| formula | system | theory | remark | result |
|---|---|---|---|---|
| Mo(110)-(2×1) with 0.5 ML of O in threefold hollow sites | C atom (bonded to H, 2 C and Hf; one of 10 alike) of intact adsorbed HfCp2Me2, surface coverage 0.89 nm⁻² | r2SCAN ΔSCF on r2SCAN+rVV10 geometries | not checked against measurements; at best metastable, as a reacted form is lower; the hole is probably overscreened in this small cell; a charge-transfer final state, so the main line may lie higher | core-level C 1s binding-energy shift (relative to C bonded to H, 2 C and Hf in gaseous HfCp2Me2, after adding the adsorbate-free surface's work function) 0.33 eV; final-state (screening) part of the C 1s shift (relative to C bonded to H, 2 C and Hf in gaseous HfCp2Me2, after adding the adsorbate-free surface's work function) -1.49 eV |
| reaction CuCl* + Zn* → ZnCl* + Cu* on Cu(111) | - | harmonic transition-state theory on rev-vdW-DF2 | this method missed its lab check on barriers; the saddle is only one stage's, and another may be higher; DFT didn't follow the whole path | log10 k$_b$ (s⁻¹ per site, unit coverages) at 300 °C 11.9 |
| the aqueous cleavage of the Si-O bond of Si(NH2)(OH)2-OSiH3 (a cluster model of silicon oxynitride) by HF2⁻ | 3 further explicit waters, etchant at 1 mol/L, associative path | r2SCAN-D4/SMD//B3LYP-D4 | this method missed its lab check; the change with temperature is unreliable; probably overstates the barrier, as another protonated group would leave first | log10 of the pseudo-first-order Eyring rate constant per bond in s⁻¹ at 80 °C and 1 mol/L etchant 4.4 |
| (0001) GaN capped with Al$_2$O$_3$ | Al atom (bonded to 1 H at 1.80 Å and 5 O at 1.87 to 2.03 Å; bonded to the added H; 4.2 Å into the amorphous Al2O3 from the interface at the N face (000-1) of GaN) at interstitial H (charge -1; 5.0 Å into the amorphous Al2O3 from the interface at the N face (000-1) of GaN) in a stack | r2SCAN ΔSCF on HSE06 geometries | atoms' shifts narrowly missed their lab check; one small model of the interface; the glass has partly ordered; the frozen core made Al's shifts 12% off in test molecules | Al 2p BE shift (reference: mean peak position inside the amorphous Al$_2$O$_3$, defect absent) -0.25 eV |
| aqueous [Ge(C6H4O2)2(H2O)2] | octahedral, singlet, ligand bound by 4 phenolic O; ligand, in any protonation state: catecholate | B3LYP-D4/C-PCM with 12 explicit outer waters | - | mean bond length from Ge to the ligand's phenolic O 1.881 Å; average germanium–water bond length 1.978 Å; number of solute–H···OH₂ hydrogen bonds to the outer waters 4; H-bond count with outer waters (solute as acceptor) 4 |
| a-In–Ga–Zn–O with cation ratio In:Ga:Zn = 5:1:3 | H atom (of a hydroxyl; nearest O at 1.007 and 1.57 Å; its O has Zn at 1.91 Å (which has 4 O), Zn at 1.97 Å (4 O), Zn at 2.12 Å (5 O)) at interstitial H (charge -1; as a hydroxyl; nearest metals Zn at 2.5 Å, Zn at 2.6 Å, Zn at 2.6 Å, In at 2.9 Å and In at 2.9 Å) | LAK on r2SCAN geometries | such values missed their lab check, which had only other elements; a learned potential made the glass; metals trap two of the electrons, and in HSE06 such forms are almost never as stable as charge +1; includes a lasting rearrangement of the glass | quadrupolar coupling C_Q(²H) 0.171 MHz; quadrupolar asymmetry 0.02 |
| a-In–Ga–Zn–O with cation ratio In:Ga:Zn = 2:1:3 | O atom (bonded to 2 In and 1 Ga; 3.68 Å from the defect) at interstitial H (charge -1; as H on metal; nearest metals Zn at 1.6 Å, Zn at 1.9 Å, Zn at 2.8 Å, Zn at 3.0 Å and In at 3.1 Å) | LAK on r2SCAN geometries | such values missed their lab check; a learned potential made the glass; the structure isn't a minimum in HSE06; usually not the lowest form at this charge | ¹⁷O quadrupolar coupling constant C_Q 4.27 MHz |
| reaction Sc(acac)3* → Sc(acac)2* + acac* on Al/Sc-terminated Al3Sc(111) | acac: acetylacetonate | r2SCAN+rVV10//rev-vdW-DF2 | this method puts whole depositions too far uphill | surface reaction energy ΔE, each adsorbate in its own cell 0.10 eV |
| tetragonal (P42/nmc) ZrO2 with Y on 6.25% of the cation sites and compensating vacancies on 1.56% of the O sites | stress-free, one quasi-random Zr30Y2O63 cell | hybrid DFT (HSE06) | not checked against measurements | calculated VBM–CBM gap (counting any defect levels) 5.7 eV |
| bond scission of adsorbed CH$_3$CH that gives CH$_3$* and CH* on the Al-terminated (110) surface of Al$_3$Ti | - | r2SCAN+rVV10//rev-vdW-DF2 | not checked against measurements | surface reaction energy ΔE, each adsorbate in its own cell 0.13 eV |
| gaseous PtOCl2 | name: dichlorooxoplatinum | ωB97X-D3(BJ) | a ground state's spin is unsure | d(Pt–O) 1.717 Å; distance from the platinum centre to a ligand chlorine atom 2.229 Å; Cl–Pt–Cl angle 148 degrees; Cl–Pt–O angle 106 degrees |
| low-density amorphous InGaZnO$_4$ (5.53 g/cm³) | Zn atom (bonded to 5 O; 3.96 Å from the defect) at an O vacancy (charge +2; the missing O was bonded to 1 In, 2 Ga and 1 Zn; nearest metals Ga at 2.1 Å, Ga at 2.2 Å, In at 2.5 Å, Zn at 2.8 Å and Ga at 3.7 Å) | LAK on r2SCAN geometries | such values missed their lab check; a learned potential made the glass | ⁶⁷Zn C_Q 35.1 MHz |